Calculated properties

[DFT (r2SCAN)] sigma-9 (221)[11̄0] symmetric tilt grain boundary in bcc Mo containing Ta, one solute atom per 0.89 nm² (remark: this method missed its lab check): segregation energy at the most stable site, relative to a substitutional site in bulk Mo (negative = favorable segregation) = -0.37 eV